AuAsTe, (010) film, about 8 Å thick, orientation given in the ordered crystal's axes, with antimony in place of the outermost arsenic | HSE06 | near-Fermi-level density of states (DOS, window half-width ≈ 0.2 eV): 0.294 states/eV per atom
Ti6CN2 (space group P42/mnm), (001) surface, 9.1 Å film | r2SCAN | near-Fermi-level density of states (DOS, window half-width ≈ 0.2 eV): 0.799 states/eV per atom
SrNi2In2 (space group C2/m) | r2SCAN | near-Fermi-level density of states (DOS, window half-width ≈ 0.2 eV): 0.635 states/eV per atom
GaAl5 intermetallic (space group #164) | HLE17 | near-Fermi-level density of states (DOS, window half-width ≈ 0.2 eV): 0.390 states/eV per atom
MgAgCu2 intermetallic (space group #119), (100) surface plane, film thickness 9.6 Å | MGGAC | near-Fermi-level density of states (DOS, window half-width ≈ 0.2 eV): 0.382 states/eV per atom
scandium aluminum germanide (ScAlGe) (space group #63) | r2SCAN | near-Fermi-level density of states (DOS, window half-width ≈ 0.2 eV): 0.283 states/eV per atom
VMoSi (space group P-62m) | r2SCAN+SOC | near-Fermi-level density of states (DOS, window half-width ≈ 0.2 eV): 0.448 states/eV per atom
PtAg3 intermetallic (space group #12), (010) surface plane, film thickness 5.7 Å | HSE06 | near-Fermi-level density of states (DOS, window half-width ≈ 0.2 eV): 0.190 states/eV per atom